First-principles data

When YTi2O5F (Pnma) is calculated with DFT-HSE06, the E_f is -3.48 eV per atom.

We ran DFT (LDA) on RbSc2Hf5N8 (R-3m) and found that its E_f is -2.02 eV per atom.

We ran r2SCAN+rVV10 on CuCdZnTe3 (Cm) and found that its E_f is -0.32 eV per atom.

When Tl2SiF6 (P6_3mc) is calculated with DFT-r2SCAN, the E_f is -2.87 eV per atom.

When Mg4Ru7Ge6 (Im-3m) is calculated with DFT-r2SCAN, the E_f is -0.18 eV per atom.

When Zr2Ge3 (Immm) (treated as non-magnetic) is calculated with DFT-r2SCAN, the E_f is -0.67 eV per atom.

We ran r2SCAN+rVV10 on HgCd4TeSe4 (I-4) and found that its E_f is -0.58 eV per atom.

When Ti2CuAuSi2 (Pmc2_1) is calculated with DFT-r2SCAN, the E_f is -0.53 eV per atom.

We ran DFT-r2SCAN on K2CuNbOTe3 (P2_1/c) and found that its E_f is -1.16 eV per atom.

We ran DFT-r2SCAN on OsSi2P4 (Cc) and found that its E_f is -0.40 eV per atom.

When Li2CaO2 (P-3m1) is calculated with DFT-r2SCAN, the E_f is -2.46 eV per atom.

We ran DFT-r2SCAN on CaMg6Cu6 (Immm) and found that its E_f is -0.08 eV per atom.